DFT results

At the r2SCAN+rVV10 level, P42/ncm AuBr(001) on Fd-3m Ge(100) shows an ideal work of separation of 0.309 J m⁻², a minimum interfacial distance of 3.04 Å and an interface dipole of -0.448 eV.
According to r2SCAN+rVV10 with HSE06 band edges, hexagonal Ti(10-10)/orthorhombic SrCaGe(001), lattice match 3 (remark: this method failed a lab check: a barrier's change between two metals on one substrate) has a Schottky barrier height for electrons of 0.638 eV and a Schottky barrier height for holes of 0.219 eV.